transition-state theory with Eckart tunneling on ωB97M-V//ωB97X-D3(BJ) run on gas-phase reaction SiClI2CH3 + HI → SiClI3 + CH4 (remark: this method missed its lab check on rates) finished: log₁₀ of the rate coefficient in cm³ molecule⁻¹ s⁻¹ at 100 °C in the high-pressure limit = -44.7, log₁₀ of the rate coefficient in cm³ molecule⁻¹ s⁻¹ at 200 °C in the high-pressure limit = -38.3, log₁₀ of the rate coefficient in cm³ molecule⁻¹ s⁻¹ at 300 °C in the high-pressure limit = -34.1, log₁₀ of the rate coefficient in cm³ molecule⁻¹ s⁻¹ at 400 °C in the high-pressure limit = -31.1
transition-state theory with Eckart tunneling on PW6B95-D3(BJ)//ωB97X-D3(BJ) run on homogeneous gas reaction in which Hf(C2H5)Cl3 and Zn(C2H5)2 swap ligands to yield Hf(C2H5)2Cl2 and Zn(C2H5)Cl (remark: not checked against measurements; a lower saddle may exist; part of the path wasn't followed, so the barrier may be higher; overstated, as the saddle lies below the reactants) finished: log₁₀ of the rate coefficient in cm³ molecule⁻¹ s⁻¹ at 100 °C in the high-pressure limit = -15.6, log₁₀ of the rate coefficient in cm³ molecule⁻¹ s⁻¹ at 200 °C in the high-pressure limit = -15.7, log₁₀ of the rate coefficient in cm³ molecule⁻¹ s⁻¹ at 300 °C in the high-pressure limit = -15.8, log₁₀ of the rate coefficient in cm³ molecule⁻¹ s⁻¹ at 400 °C in the high-pressure limit = -15.8
transition-state theory with Eckart tunneling on PBE0-D3(BJ)//ωB97X-D3(BJ) run on gas-phase reaction CrO2Cl2 + HI → CrO2ClI + HCl (remark: the same calculation in ωB97M-V missed its lab check on rates) finished: log₁₀ of the rate coefficient in cm³ molecule⁻¹ s⁻¹ at 100 °C in the high-pressure limit = -22.6, log₁₀ of the rate coefficient in cm³ molecule⁻¹ s⁻¹ at 200 °C in the high-pressure limit = -20.6, log₁₀ of the rate coefficient in cm³ molecule⁻¹ s⁻¹ at 300 °C in the high-pressure limit = -19.2, log₁₀ of the rate coefficient in cm³ molecule⁻¹ s⁻¹ at 400 °C in the high-pressure limit = -18.3
transition-state theory with Eckart tunneling on ωB97M-V//ωB97X-D3(BJ) run on homogeneous gas reaction in which Ti(CH3)Cl3 and SiH(CH3)3 swap ligands to yield TiHCl3 and Si(CH3)4 (remark: not checked against measurements) finished: log₁₀ of the rate coefficient in cm³ molecule⁻¹ s⁻¹ at 100 °C in the high-pressure limit = -33.3, log₁₀ of the rate coefficient in cm³ molecule⁻¹ s⁻¹ at 200 °C in the high-pressure limit = -29.7, log₁₀ of the rate coefficient in cm³ molecule⁻¹ s⁻¹ at 300 °C in the high-pressure limit = -27.2, log₁₀ of the rate coefficient in cm³ molecule⁻¹ s⁻¹ at 400 °C in the high-pressure limit = -25.5
transition-state theory with Eckart tunneling on PW6B95-D3(BJ)//ωB97X-D3(BJ) run on gas-phase abstraction by O from Pt(acetylacetonate)2, giving Pt(CH3C(O)CHC(CH2)O)(acetylacetonate) + OH, acac: acetylacetonate (remark: not checked against measurements) finished: log₁₀ of the rate coefficient in cm³ molecule⁻¹ s⁻¹ at 100 °C in the high-pressure limit = -12.4, log₁₀ of the rate coefficient in cm³ molecule⁻¹ s⁻¹ at 200 °C in the high-pressure limit = -12.2, log₁₀ of the rate coefficient in cm³ molecule⁻¹ s⁻¹ at 300 °C in the high-pressure limit = -12.1, log₁₀ of the rate coefficient in cm³ molecule⁻¹ s⁻¹ at 400 °C in the high-pressure limit = -11.9
transition-state theory with Eckart tunneling on PBE0-D3(BJ)//ωB97X-D3(BJ) run on gas-phase reaction WCl6 + HBr → WBrCl5 + HCl (remark: the same calculation in ωB97M-V missed its lab check on rates) finished: log₁₀ of the rate coefficient in cm³ molecule⁻¹ s⁻¹ at 100 °C in the high-pressure limit = -28.0, log₁₀ of the rate coefficient in cm³ molecule⁻¹ s⁻¹ at 200 °C in the high-pressure limit = -24.7, log₁₀ of the rate coefficient in cm³ molecule⁻¹ s⁻¹ at 300 °C in the high-pressure limit = -22.5, log₁₀ of the rate coefficient in cm³ molecule⁻¹ s⁻¹ at 400 °C in the high-pressure limit = -20.9
transition-state theory with Eckart tunneling on PW6B95-D3(BJ)//ωB97X-D3(BJ) run on gas-phase protolysis SiH(N(CH3)2)3 + CH3SH → Si(N(CH3)2)3(SCH3) + H2 (remark: the same calculation in ωB97M-V missed its lab check on rates) finished: log₁₀ of the rate coefficient in cm³ molecule⁻¹ s⁻¹ at 100 °C in the high-pressure limit = -38.2, log₁₀ of the rate coefficient in cm³ molecule⁻¹ s⁻¹ at 200 °C in the high-pressure limit = -33.4, log₁₀ of the rate coefficient in cm³ molecule⁻¹ s⁻¹ at 300 °C in the high-pressure limit = -30.1, log₁₀ of the rate coefficient in cm³ molecule⁻¹ s⁻¹ at 400 °C in the high-pressure limit = -27.8
transition-state theory with Eckart tunneling on ωB97M-V//ωB97X-D3(BJ) run on gas-phase ligand exchange In(CH3)3 + Si(CH3)3(N(CH3)2) → In(N(CH3)2)(CH3)2 + Si(CH3)4 (remark: not checked against measurements) finished: log₁₀ of the rate coefficient in cm³ molecule⁻¹ s⁻¹ at 100 °C in the high-pressure limit = -35.2, log₁₀ of the rate coefficient in cm³ molecule⁻¹ s⁻¹ at 200 °C in the high-pressure limit = -31.6, log₁₀ of the rate coefficient in cm³ molecule⁻¹ s⁻¹ at 300 °C in the high-pressure limit = -29.1, log₁₀ of the rate coefficient in cm³ molecule⁻¹ s⁻¹ at 400 °C in the high-pressure limit = -27.4
transition-state theory with Eckart tunneling on PBE0-D3(BJ)//ωB97X-D3(BJ) run on vapor-phase conversion of Ir(CH2CHCH2)(CO)2 into IrH(CH2CHCH2)(SiH3)(CO)2 via SiH4 oxidative addition (remark: the same calculation in ωB97M-V missed its lab check on rates; overstated, as the saddle lies below the reactants; may be far slower at low pressure) finished: log₁₀ of the rate coefficient in cm³ molecule⁻¹ s⁻¹ at 100 °C in the high-pressure limit = -12.7, log₁₀ of the rate coefficient in cm³ molecule⁻¹ s⁻¹ at 200 °C in the high-pressure limit = -12.7, log₁₀ of the rate coefficient in cm³ molecule⁻¹ s⁻¹ at 300 °C in the high-pressure limit = -12.6, log₁₀ of the rate coefficient in cm³ molecule⁻¹ s⁻¹ at 400 °C in the high-pressure limit = -12.6
transition-state theory with Eckart tunneling on PW6B95-D3(BJ)//ωB97X-D3(BJ) run on gas-phase abstraction pathway from W(CH3)6 + OH to W(CH2)(CH3)5 + H2O (remark: not checked against measurements; overstated, as the saddle lies below the reactants) finished: log₁₀ of the rate coefficient in cm³ molecule⁻¹ s⁻¹ at 100 °C in the high-pressure limit = -10.5, log₁₀ of the rate coefficient in cm³ molecule⁻¹ s⁻¹ at 200 °C in the high-pressure limit = -11.0, log₁₀ of the rate coefficient in cm³ molecule⁻¹ s⁻¹ at 300 °C in the high-pressure limit = -11.2, log₁₀ of the rate coefficient in cm³ molecule⁻¹ s⁻¹ at 400 °C in the high-pressure limit = -11.4
transition-state theory with Eckart tunneling on PW6B95-D3(BJ)//ωB97X-D3(BJ) run on gas-phase oxidative addition Ru(CH3)Cp(CO) + CH3CH2I → Ru(C2H5)(CH3)CpI(CO) (remark: the same calculation in ωB97M-V missed its lab check on rates; may be far slower at low pressure; backside and radical paths weren't searched) finished: log₁₀ of the rate coefficient in cm³ molecule⁻¹ s⁻¹ at 100 °C in the high-pressure limit = -21.0, log₁₀ of the rate coefficient in cm³ molecule⁻¹ s⁻¹ at 200 °C in the high-pressure limit = -20.0, log₁₀ of the rate coefficient in cm³ molecule⁻¹ s⁻¹ at 300 °C in the high-pressure limit = -19.2, log₁₀ of the rate coefficient in cm³ molecule⁻¹ s⁻¹ at 400 °C in the high-pressure limit = -18.7
transition-state theory with Eckart tunneling on PBE0-D3(BJ)//ωB97X-D3(BJ) run on gas-phase reaction MoH2Cp2 + cyclo[NHSiH2NHSiH2] → MoH(cyclo[NSiH2NHSiH2])Cp2 + H2, second reactant: a molecular model of a silazane ring of two Si; surface modeled: silicon nitride (remark: not checked against measurements; a structure keeps a stray imaginary mode) finished: log₁₀ of the rate coefficient in cm³ molecule⁻¹ s⁻¹ at 100 °C in the high-pressure limit = -45.7, log₁₀ of the rate coefficient in cm³ molecule⁻¹ s⁻¹ at 200 °C in the high-pressure limit = -39.2, log₁₀ of the rate coefficient in cm³ molecule⁻¹ s⁻¹ at 300 °C in the high-pressure limit = -35.0, log₁₀ of the rate coefficient in cm³ molecule⁻¹ s⁻¹ at 400 °C in the high-pressure limit = -32.0
transition-state theory with Eckart tunneling on CCSD(T)//ωB97X-D3(BJ) run on gas-phase reaction GeH2(NH2)2 + NH3 → GeH(NH2)3 + H2 (remark: the same calculation in ωB97M-V missed its lab check on rates; its basis overbinds saddles with such heavy atoms, so the barrier is probably too low) finished: log₁₀ of the rate coefficient in cm³ molecule⁻¹ s⁻¹ at 100 °C in the high-pressure limit = -37.2, log₁₀ of the rate coefficient in cm³ molecule⁻¹ s⁻¹ at 200 °C in the high-pressure limit = -32.4, log₁₀ of the rate coefficient in cm³ molecule⁻¹ s⁻¹ at 300 °C in the high-pressure limit = -29.2, log₁₀ of the rate coefficient in cm³ molecule⁻¹ s⁻¹ at 400 °C in the high-pressure limit = -26.9
transition-state theory with Eckart tunneling on ωB97M-V//ωB97X-D3(BJ) run on homogeneous gas reaction in which SiBr4 and SiH2I2 swap ligands to yield SiBr3I and SiH2BrI (remark: not checked against measurements) finished: log₁₀ of the rate coefficient in cm³ molecule⁻¹ s⁻¹ at 100 °C in the high-pressure limit = -40.2, log₁₀ of the rate coefficient in cm³ molecule⁻¹ s⁻¹ at 200 °C in the high-pressure limit = -34.9, log₁₀ of the rate coefficient in cm³ molecule⁻¹ s⁻¹ at 300 °C in the high-pressure limit = -31.5, log₁₀ of the rate coefficient in cm³ molecule⁻¹ s⁻¹ at 400 °C in the high-pressure limit = -29.0
transition-state theory with Eckart tunneling on r2SCAN-D4//ωB97X-D3(BJ) run on gas-phase abstraction pathway from SiF4 + GeH3 to SiF3 + GeH3F finished: log₁₀ of the rate coefficient in cm³ molecule⁻¹ s⁻¹ at 100 °C in the high-pressure limit = -33.7, log₁₀ of the rate coefficient in cm³ molecule⁻¹ s⁻¹ at 200 °C in the high-pressure limit = -29.2, log₁₀ of the rate coefficient in cm³ molecule⁻¹ s⁻¹ at 300 °C in the high-pressure limit = -26.3, log₁₀ of the rate coefficient in cm³ molecule⁻¹ s⁻¹ at 400 °C in the high-pressure limit = -24.2
transition-state theory with Eckart tunneling on r2SCAN-D4//ωB97X-D3(BJ) run on the gas-phase reaction MoCp2 + Si(OH)(CH3)(OSiH3)2 → MoH(OSi(CH3)(OSiH3)2)Cp2, second reactant: a molecular model of a silanol beside a methyl; surface modeled: a low-k organosilicate (remark: not checked against measurements; needs a change of spin, so may be far slower; another path, which needs no crossing of spins, may set the rate) finished: log10 k (k in cm³ molecule⁻¹ s⁻¹, 100 °C, singlet path, high-pressure limit) = -18.5, log10 k (k in cm³ molecule⁻¹ s⁻¹, 200 °C, singlet path, high-pressure limit) = -18.3, log10 k (k in cm³ molecule⁻¹ s⁻¹, 300 °C, singlet path, high-pressure limit) = -18.1, log10 k (k in cm³ molecule⁻¹ s⁻¹, 400 °C, singlet path, high-pressure limit) = -17.9
transition-state theory with Eckart tunneling on PW6B95-D3(BJ)//ωB97X-D3(BJ) run on gas-phase abstraction Co(tmeda)Cl2 + OH → Co(CH3N(CH2)CH2CH2N(CH3)CH3)Cl2 + H2O, tmeda: tetramethylethylenediamine (remark: not checked against measurements; spin-contaminated; a far lower saddle may exist; overstated, as the saddle lies below the reactants) finished: log₁₀ of the rate coefficient in cm³ molecule⁻¹ s⁻¹ at 100 °C in the high-pressure limit = -9.3, log₁₀ of the rate coefficient in cm³ molecule⁻¹ s⁻¹ at 200 °C in the high-pressure limit = -9.2, log₁₀ of the rate coefficient in cm³ molecule⁻¹ s⁻¹ at 300 °C in the high-pressure limit = -9.5, log₁₀ of the rate coefficient in cm³ molecule⁻¹ s⁻¹ at 400 °C in the high-pressure limit = -9.9
transition-state theory with Eckart tunneling on PW6B95-D3(BJ)//ωB97X-D3(BJ) run on gas-phase abstraction Ir(EtCp)(CO)2 + O → Ir(cyclo[C(CHCH3)CHCHCHCH])(CO)2 + OH (remark: not checked against measurements; overstated, as the saddle lies below the reactants) finished: log₁₀ of the rate coefficient in cm³ molecule⁻¹ s⁻¹ at 100 °C in the high-pressure limit = -9.3, log₁₀ of the rate coefficient in cm³ molecule⁻¹ s⁻¹ at 200 °C in the high-pressure limit = -9.3, log₁₀ of the rate coefficient in cm³ molecule⁻¹ s⁻¹ at 300 °C in the high-pressure limit = -9.4, log₁₀ of the rate coefficient in cm³ molecule⁻¹ s⁻¹ at 400 °C in the high-pressure limit = -9.6
transition-state theory with Eckart tunneling on ωB97M-V//ωB97X-D3(BJ) run on homogeneous gas reaction in which SiBr3CH3 and Al(CH3)3 swap ligands to yield SiBr2(CH3)2 and Al(CH3)2Br (remark: not checked against measurements) finished: log₁₀ of the rate coefficient in cm³ molecule⁻¹ s⁻¹ at 100 °C in the high-pressure limit = -27.5, log₁₀ of the rate coefficient in cm³ molecule⁻¹ s⁻¹ at 200 °C in the high-pressure limit = -25.0, log₁₀ of the rate coefficient in cm³ molecule⁻¹ s⁻¹ at 300 °C in the high-pressure limit = -23.3, log₁₀ of the rate coefficient in cm³ molecule⁻¹ s⁻¹ at 400 °C in the high-pressure limit = -22.1
transition-state theory with Eckart tunneling on r2SCAN-D4//ωB97X-D3(BJ) run on gas-phase protolysis Ti(CH3)2Cp2 + CH3OH → Ti(CH3O)(CH3)Cp2 + CH4 (remark: the same calculation in ωB97M-V missed its lab check on rates) finished: log₁₀ of the rate coefficient in cm³ molecule⁻¹ s⁻¹ at 100 °C in the high-pressure limit = -22.4, log₁₀ of the rate coefficient in cm³ molecule⁻¹ s⁻¹ at 200 °C in the high-pressure limit = -20.9, log₁₀ of the rate coefficient in cm³ molecule⁻¹ s⁻¹ at 300 °C in the high-pressure limit = -19.9, log₁₀ of the rate coefficient in cm³ molecule⁻¹ s⁻¹ at 400 °C in the high-pressure limit = -19.2
transition-state theory with Eckart tunneling on PBE0-D3(BJ)//ωB97X-D3(BJ) run on CoCl2 + SiHCl3 → Co(SiCl3)Cl + HCl (silylation, gas phase) (remark: not checked against measurements) finished: log₁₀ of the rate coefficient in cm³ molecule⁻¹ s⁻¹ at 100 °C in the high-pressure limit = -28.4, log₁₀ of the rate coefficient in cm³ molecule⁻¹ s⁻¹ at 200 °C in the high-pressure limit = -25.1, log₁₀ of the rate coefficient in cm³ molecule⁻¹ s⁻¹ at 300 °C in the high-pressure limit = -23.0, log₁₀ of the rate coefficient in cm³ molecule⁻¹ s⁻¹ at 400 °C in the high-pressure limit = -21.5
transition-state theory with Eckart tunneling on ωB97M-V//ωB97X-D3(BJ) run on gas-phase abstraction Cu(P(CH3)3)Cp + O → Cu(P(CH2)(CH3)2)Cp + OH (remark: not checked against measurements; in ωB97M-V at 300 °C it's limited by collisions, so only an upper bound; overstated, as the saddle lies below the reactants; the pair may be trapped as a complex) finished: log₁₀ of the rate coefficient in cm³ molecule⁻¹ s⁻¹ at 100 °C in the high-pressure limit = -9.2, log₁₀ of the rate coefficient in cm³ molecule⁻¹ s⁻¹ at 200 °C in the high-pressure limit = -9.2, log₁₀ of the rate coefficient in cm³ molecule⁻¹ s⁻¹ at 300 °C in the high-pressure limit = -9.1, log₁₀ of the rate coefficient in cm³ molecule⁻¹ s⁻¹ at 400 °C in the high-pressure limit = -9.1
transition-state theory with Eckart tunneling on ωB97M-V//ωB97X-D3(BJ) run on gas-phase reaction MoOCl4 + CH3CH2OH → MoO(CH3CH2O)Cl3 + HCl (remark: this method missed its lab check on rates) finished: log₁₀ of the rate coefficient in cm³ molecule⁻¹ s⁻¹ at 100 °C in the high-pressure limit = -15.1, log₁₀ of the rate coefficient in cm³ molecule⁻¹ s⁻¹ at 200 °C in the high-pressure limit = -15.0, log₁₀ of the rate coefficient in cm³ molecule⁻¹ s⁻¹ at 300 °C in the high-pressure limit = -15.0, log₁₀ of the rate coefficient in cm³ molecule⁻¹ s⁻¹ at 400 °C in the high-pressure limit = -14.9
transition-state theory with Eckart tunneling on PW6B95-D3(BJ)//ωB97X-D3(BJ) run on Sn(N(CH3)2)4(g) + N2H4(g) → Sn(N(CH3)2)3(NH2NH)(g) + HN(CH3)2(g) (remark: the same calculation in ωB97M-V missed its lab check on rates) finished: log₁₀ of the rate coefficient in cm³ molecule⁻¹ s⁻¹ at 100 °C in the high-pressure limit = -19.7, log₁₀ of the rate coefficient in cm³ molecule⁻¹ s⁻¹ at 200 °C in the high-pressure limit = -18.7, log₁₀ of the rate coefficient in cm³ molecule⁻¹ s⁻¹ at 300 °C in the high-pressure limit = -17.9, log₁₀ of the rate coefficient in cm³ molecule⁻¹ s⁻¹ at 400 °C in the high-pressure limit = -17.3
transition-state theory with Eckart tunneling on ωB97M-V//ωB97X-D3(BJ) run on the gas-phase protolysis Hf(OH)3Cl + H2O → Hf(OH)4 + HCl (remark: this method missed its lab check on rates) finished: log₁₀ of the rate coefficient in cm³ molecule⁻¹ s⁻¹ at 100 °C in the high-pressure limit = -16.6, log₁₀ of the rate coefficient in cm³ molecule⁻¹ s⁻¹ at 200 °C in the high-pressure limit = -15.9, log₁₀ of the rate coefficient in cm³ molecule⁻¹ s⁻¹ at 300 °C in the high-pressure limit = -15.4, log₁₀ of the rate coefficient in cm³ molecule⁻¹ s⁻¹ at 400 °C in the high-pressure limit = -15.0
transition-state theory with Eckart tunneling on r2SCAN-D4//ωB97X-D3(BJ) run on gas-phase ligand exchange AlF3 + Si(CH3)3(N(CH3)2) → Al(N(CH3)2)F2 + SiF(CH3)3 (remark: not checked against measurements; overstated, as the saddle lies below the reactants; the pair may be trapped as a complex) finished: log₁₀ of the rate coefficient in cm³ molecule⁻¹ s⁻¹ at 100 °C in the high-pressure limit = -9.6, log₁₀ of the rate coefficient in cm³ molecule⁻¹ s⁻¹ at 200 °C in the high-pressure limit = -10.2, log₁₀ of the rate coefficient in cm³ molecule⁻¹ s⁻¹ at 300 °C in the high-pressure limit = -11.1, log₁₀ of the rate coefficient in cm³ molecule⁻¹ s⁻¹ at 400 °C in the high-pressure limit = -11.8
transition-state theory with Eckart tunneling on PBE0-D3(BJ)//ωB97X-D3(BJ) run on gas-phase reaction CoCp(CO)2 + Si(OCH3)(OSiH3)3 → Co(CH3O)(CO)2 + Si(OSiH3)3(cyclo[CHCHCHCHCH]), second reactant: a molecular model of a methoxy group; surface modeled: silica (remark: not checked against measurements; a lower saddle may exist; needs a change of spin, so may be far slower; another path, which needs no crossing of spins, may set the rate) finished: log10(k∞/cm³ molecule⁻¹ s⁻¹) at 100 °C on the triplet surface = -39.0, log10(k∞/cm³ molecule⁻¹ s⁻¹) at 200 °C on the triplet surface = -34.2, log10(k∞/cm³ molecule⁻¹ s⁻¹) at 300 °C on the triplet surface = -31.1, log10(k∞/cm³ molecule⁻¹ s⁻¹) at 400 °C on the triplet surface = -28.9
transition-state theory with Eckart tunneling on PBE0-D3(BJ)//ωB97X-D3(BJ) run on homogeneous gas reaction in which SiH2I2 and BBr3 swap ligands to yield SiHBrI2 and BHBr2 (remark: not checked against measurements) finished: log₁₀ of the rate coefficient in cm³ molecule⁻¹ s⁻¹ at 100 °C in the high-pressure limit = -24.1, log₁₀ of the rate coefficient in cm³ molecule⁻¹ s⁻¹ at 200 °C in the high-pressure limit = -22.3, log₁₀ of the rate coefficient in cm³ molecule⁻¹ s⁻¹ at 300 °C in the high-pressure limit = -21.1, log₁₀ of the rate coefficient in cm³ molecule⁻¹ s⁻¹ at 400 °C in the high-pressure limit = -20.3
transition-state theory with Eckart tunneling on ωB97M-V//ωB97X-D3(BJ) run on the gas-phase ligand exchange NiCl2 + SiH(CH3)3 → NiHCl + SiCl(CH3)3 (remark: not checked against measurements) finished: log₁₀ of the rate coefficient in cm³ molecule⁻¹ s⁻¹ at 100 °C in the high-pressure limit = -18.5, log₁₀ of the rate coefficient in cm³ molecule⁻¹ s⁻¹ at 200 °C in the high-pressure limit = -17.5, log₁₀ of the rate coefficient in cm³ molecule⁻¹ s⁻¹ at 300 °C in the high-pressure limit = -16.8, log₁₀ of the rate coefficient in cm³ molecule⁻¹ s⁻¹ at 400 °C in the high-pressure limit = -16.3
transition-state theory with Eckart tunneling on PBE0-D3(BJ)//ωB97X-D3(BJ) run on gas-phase protolysis WH(NH2)Cp2 + NH3 → W(NH2)2Cp2 + H2 (remark: the same calculation in ωB97M-V missed its lab check on rates) finished: log₁₀ of the rate coefficient in cm³ molecule⁻¹ s⁻¹ at 100 °C in the high-pressure limit = -37.3, log₁₀ of the rate coefficient in cm³ molecule⁻¹ s⁻¹ at 200 °C in the high-pressure limit = -32.3, log₁₀ of the rate coefficient in cm³ molecule⁻¹ s⁻¹ at 300 °C in the high-pressure limit = -29.0, log₁₀ of the rate coefficient in cm³ molecule⁻¹ s⁻¹ at 400 °C in the high-pressure limit = -26.6
transition-state theory with Eckart tunneling on PBE0-D3(BJ)//ωB97X-D3(BJ) run on gas-phase reaction Ti(NH2)2I2 + NH3 → Ti(NH2)3I + HI (remark: the same calculation in ωB97M-V missed its lab check on rates) finished: log₁₀ of the rate coefficient in cm³ molecule⁻¹ s⁻¹ at 100 °C in the high-pressure limit = -20.1, log₁₀ of the rate coefficient in cm³ molecule⁻¹ s⁻¹ at 200 °C in the high-pressure limit = -18.5, log₁₀ of the rate coefficient in cm³ molecule⁻¹ s⁻¹ at 300 °C in the high-pressure limit = -17.6, log₁₀ of the rate coefficient in cm³ molecule⁻¹ s⁻¹ at 400 °C in the high-pressure limit = -16.9
transition-state theory with Eckart tunneling on PBE0-D3(BJ)//ωB97X-D3(BJ) run on gas-phase addition MoO2(acac)2 + Si2H6 → MoO(SiH3O)(SiH3)(acac)2, acac: acetylacetonate (remark: not checked against measurements; a lower saddle may exist; may be far slower at low pressure) finished: log₁₀ of the rate coefficient in cm³ molecule⁻¹ s⁻¹ at 100 °C in the high-pressure limit = -38.3, log₁₀ of the rate coefficient in cm³ molecule⁻¹ s⁻¹ at 200 °C in the high-pressure limit = -33.6, log₁₀ of the rate coefficient in cm³ molecule⁻¹ s⁻¹ at 300 °C in the high-pressure limit = -30.5, log₁₀ of the rate coefficient in cm³ molecule⁻¹ s⁻¹ at 400 °C in the high-pressure limit = -28.3